With HSE06, we obtain for an Ga3-coordinated S that takes the place of an N dangling-bond atom near the interface of SiO2 deposited on polar-face GaN (in the GaN, 1.1 Å away from interface 2 with SiO2, nitrogen face (000-1)) (remark: one site in one model; this method missed its lab check) an isotropic HFCC (17O) of the atom with the largest spin population, charge state +1 of -71.9 MHz.
Calculations on a gain peak (mostly the umbrella of CH3 bonded to three Ru) in the infrared difference spectrum (after less before, reacting groups only, field normal to the surface, 20 cm-1 line width) of the step GaMe3 → GaMe2* + Me* on clean (0001) surface of ruthenium (computational cell 1.0 nm² in area) with r²SCAN+rVV10 (remark: not checked against measurements; the product may have lower forms) yield an IR intensity increase ΔI per cell, as one line of the same peak height of 12 km/mol.
With PBEsol on HSE06 geometries, we obtain for the Zn_Ga–V_Ga center in wurtzite gallium(III) nitride (charge -1, spin 3/2, about C1 symmetry, nucleus: Ga with 4 N at 1.93 to 1.95 Å, 5.16 Å from the atom with the most spin) an integrated spin magnetization in the atom's Voronoi volume of 0.000 electrons.
With G0W0@ωB97X-D3(BJ)//ωB97X-D3(BJ), we obtain for gaseous LuO (name: lutetium monoxide) (remark: not checked against measurements) an IE of occupied level 1, numbered from the top with degenerate levels merged of 7.0 eV, an IE of occupied level 2, numbered from the top with degenerate levels merged of 9.4 eV, an IE of occupied level 3, numbered from the top with degenerate levels merged of 9.6 eV, an IE of occupied level 4, numbered from the top with degenerate levels merged of 15.5 eV, an IE of occupied level 5, numbered from the top with degenerate levels merged of 15.8 eV and an IE of occupied level 6, numbered from the top with degenerate levels merged of 24.4 eV.
Calculations on an N atom (in C9H24N3Zr; bonded to 2 C and Zr; one of 3 alike) of the adsorbed product of the step N-H* + Zr(NEtMe)4 → N-Zr(NEtMe)3* + HNEtMe on (0001) face of beta-Si3N4 bearing 6.0 NH2 and 6.0 NH species per square nanometre (surface coverage 0.67 nm⁻²) with r²SCAN ΔSCF on r²SCAN+rVV10 geometries (remark: not checked against measurements; the product may have lower forms) yield a N 1s binding energy minus that of N bonded to 2 C and Zr in gas-phase Zr(NEtMe)4 of -1.45 eV, an initial-state part of the N 1s shift (relative to N bonded to 2 C and Zr in gaseous Zr(NEtMe)4) of -0.66 eV and a final-state (screening) part of the N 1s shift (relative to N bonded to 2 C and Zr in gaseous Zr(NEtMe)4) of -0.79 eV.
With r²SCAN+rVV10, we obtain for the band of the antisymmetric Ga-C stretch of CH3 bonded to Ga (one mode per cell) at the reacting site after the step Ga(CH3)3(g) → Ga(CH3)2* + CH3* (at two bonded surface atoms (bare Si and bare Si)) on (110)-oriented silicon with hydrogen surface termination outside the reaction site (computational cell 1.3 nm² in area) (remark: not checked against measurements; the product may have lower forms) an IR intensity per cell with the field normal to the surface of 0.1 km/mol.
Calculations on the band of the Si-O stretch of OH bonded to Si (mixed with the motion of the slab's own bonds; the lower in wavenumber of 2 such; one mode per cell) at the reacting site before the step O-H* + (O)2Hf(C5H5)(NMe2)* → (O)3Hf(C5H5)* + HNMe2 (earlier: HfCp(NMe2)3 binds at O-H and loses NMe2 as HNMe2, then the grafted group loses NMe2 as HNMe2 to another O-H) on OH-terminated amorphous SiO2 (4.1 OH nm⁻²) (computational cell 1.5 nm² in area) with r²SCAN+rVV10 (remark: not checked against measurements; one small patch, and a learned potential made the glass) yield an IR intensity per cell with the field normal to the surface of 0.4 km/mol.
Calculations on a C atom (bonded to H, N and C; C-N 1.35 Å, C-C 1.37 Å) of intact adsorbed pyridine on AlN(0001) slab with three F adatoms per four first-layer Al atoms (surface coverage 1.00 nm⁻²) with HSE06 ΔSCF on r²SCAN+rVV10 geometries (remark: its lab check passed, but had no case like this; the slab has an unscreened polarization field; the slab's own field lowers the top's lines by roughly 0.55 eV against the substrate's; a bond of the surface opens) yield a C 1s binding energy (referenced to the vacuum level of the adsorbate-free surface, calibrated to one measured line) of 291.95 eV.
Calculations on the reaction O-H* + O-Zr(C5H5)(NMe2)2* → (O)2Zr(C5H5)(NMe2)* + HNMe2 (later ligand exchange; following O-H* + ZrCp(NMe2)3 → O-Zr(C5H5)(NMe2)2* + HNMe2; the grafted Zr is bonded to two O and one OH of the surface) on hydroxylated monoclinic HfO2(001), with 7.6 bridging OH per nm² (1.06 nm² cell) with RPBE//r²SCAN+rVV10 (remark: not checked against measurements) yield an energy of the separated products relative to the initial state of -1.33 eV, a reaction energy to the separated products, at the best site found of -1.54 eV, a reaction energy with the products still adsorbed of -1.47 eV and a volatile by-product desorption energy of 0.15 eV.
With r²SCAN on HSE06 geometries, we obtain for the F_O–O_N center in disilicon dinitride oxide (space group Cmc2_1) (charge +1, spin 1/2, about C1 symmetry, nucleus: O with 2 Si at 1.60 to 1.64 Å, 3.51 Å from the atom with the most spin) (remark: this charge is never the stable one) a ¹⁷O CQ of -5.38 MHz and an integrated spin magnetization in the atom's Voronoi volume of 0.019 electrons.
With r²SCAN on HSE06 geometries, we obtain for vanadium (V, which isn't a vacancy) on Hf's site in HfSiO4 (space group I41/amd) (charge -2, spin 3/2, about C2v symmetry, nucleus: Si with 4 O at 1.60 to 1.64 Å, 3.49 Å from the atom with the most spin, mean of 2 alike) (remark: the isotropic part lacks core polarization) a ²⁹Si isotropic hyperfine coupling constant of -1.88 MHz and a ²⁹Si anisotropic hyperfine parameter b (with A∥ = a + 2b) of -0.36 MHz.
With r2SCAN, we obtain for an In atom (bonded to 6 O; 3.91 Å from the defect) at interstitial H (charge +1; as a hydroxyl; nearest metals Zn at 2.2 Å, In at 2.6 Å, In at 2.7 Å, In at 2.7 Å and In at 2.9 Å) in a-In-Zn-O (cation ratio In:Zn = 1:1) (remark: such values missed their lab check, which had only other elements; a learned potential made the glass) a ¹¹⁵In quadrupolar coupling constant C_Q of 275 MHz and an EFG tensor asymmetry of 0.66.